We ran r2SCAN with the coupling to phonons on KPtTl [Pnma] and found that its electronic heat capacity coefficient γel (r2SCAN functional) is 1.93 mJ/(mol K²). We ran r2SCAN with the coupling to phonons on trigonal NaCaCu₂P₂ [P-3m1, No. 164] and found that its electronic heat capacity coefficient γel (r2SCAN functional) is 3.25 mJ/(mol K²). When tetragonal NaCuH₃ [I4/mcm, No. 140] is calculated with r2SCAN with the coupling to phonons, the electronic heat capacity coefficient γel (r2SCAN functional) is 1.83 mJ/(mol K²). When tetragonal HfZrCu [P4/nmm, No. 129] is calculated with r2SCAN with the coupling to phonons, the electronic heat capacity coefficient γel (r2SCAN functional) is 4.58 mJ/(mol K²).